According to r²SCAN+rVV10, tetragonal CuBe2GaTe4 [I-42m, no. 121] has a magnetic moment of 0.00 Bohr magnetons per atom.

At the r²SCAN+rVV10 level, rhombohedral TlCoBr3 [R-3c, no. 167] shows a magnetic moment of 0.00 Bohr magnetons per atom.

According to r²SCAN+rVV10, rhombohedral Li2RhCdIn [R-3m, no. 166] has a magnetic moment of 0.00 Bohr magnetons per atom.

According to DFT (r2SCAN), orthorhombic Ni2PtO4 [Cmmm, no. 65] has a magnetic moment of 0.00 Bohr magnetons per atom.

According to DFT (PBE), cubic Ti6CoIr [Pm-3, no. 200] has a magnetic moment of 0.00 Bohr magnetons per atom.

According to DFT (r2SCAN), tetragonal RbCu2S2 [I4/m, no. 87] has a magnetic moment of 0.00 Bohr magnetons per atom.

According to DFT (r2SCAN), tetragonal Hf5Te4 [I4/m, no. 87] has a magnetic moment of 0.00 Bohr magnetons per atom.

At the DFT (PBE) level, orthorhombic FePdCu [Imm2, no. 44] shows a magnetic moment of 1.08 Bohr magnetons per atom.

According to DFT (PBEsol), trigonal Ni2BeSi2 [P-3m1, no. 164] has a magnetic moment of 0.00 Bohr magnetons per atom.

At the DFT (PBE) level, orthorhombic LaGdSc2O6 [Pmn21, no. 31] shows a magnetic moment of 0.70 Bohr magnetons per atom.

According to r²SCAN+U, Rb3Co3F14 [C2/m] (remark: the magnetic order is undecided) has a magnetic moment of 0.10 Bohr magnetons per atom.

According to r²SCAN+rVV10, tetragonal Ba3Tb2O5I2 [P42/mnm, no. 136] (remark: 4f moments left out) has a magnetic moment of 0.00 Bohr magnetons per atom.

At the r²SCAN+rVV10 level, rhombohedral BaPbF6 [R-3m, no. 166] shows a magnetic moment of 0.00 Bohr magnetons per atom.

According to r²SCAN+rVV10, trigonal CrNbI6 [P-31m, no. 162] has a magnetic moment of 0.62 Bohr magnetons per atom.

At the r²SCAN+rVV10 level, KI [Fm-3m] shows a magnetic moment of 0.00 Bohr magnetons per atom.

According to DFT (PBEsol), Pb3Tc4O12 [P4/mmm] has a magnetic moment of 0.00 Bohr magnetons per atom.

According to r²SCAN+rVV10, monoclinic TaNb2MoS8 [Cm, no. 8] has a magnetic moment of 0.08 Bohr magnetons per atom.

At the DFT (PBE) level, monoclinic Sc5Re2O12 [C2/m, no. 12] shows a magnetic moment of 0.00 Bohr magnetons per atom.

According to DFT (r2SCAN), Bi3CoRu3O13 [Cm] has a magnetic moment of 0.10 Bohr magnetons per atom.

According to DFT (r2SCAN), rhombohedral Li3SrOsN3 [R-3, no. 148] has a magnetic moment of 0.00 Bohr magnetons per atom.

According to DFT (r2SCAN), orthorhombic Ce2Ir3Si5 [Ibam, no. 72] has a magnetic moment of 0.00 Bohr magnetons per atom.

At the DFT (r2SCAN) level, rhombohedral HoZrN2 [R-3m, no. 166] (remark: 4f moments left out) shows a magnetic moment of 0.00 Bohr magnetons per atom.

At the DFT (r2SCAN) level, rhombohedral KZr3Te6 [R-3, no. 148] shows a magnetic moment of 0.00 Bohr magnetons per atom.

According to r²SCAN+rVV10, cubic CuCl [Pa-3, no. 205] has a magnetic moment of 0.00 Bohr magnetons per atom.